[Boltzmann equation in PET-MAD, on a structure that the potential relaxed and DFT didn't] Al2 As1 Ge1 Rb1 in P3m1, #156, temperature: 300: highest principal lattice thermal conductivity at room temperature from the Peierls–Boltzmann equation with a machine-learned force field = 4.16 W/(m K), Boltzmann-transport lattice thermal conductivity κl along the poorest-conducting direction at room temperature from a machine-learned force field = 1.79 W/(m K), κph anisotropy ratio (max/min, 300 K, MLFF + BTE) = 2.33, direction-averaged LTC in the isotopically pure limit at room temperature (MLP-based phonon BTE) = 3.41 W/(m K), off-diagonal share of the lattice thermal conductivity at room temperature in an MLIP-based BTE calculation = 1.83 %, MLIP-BTE ratio of four-phonon to total scattering for heat-conducting modes at room temperature = 15.9 %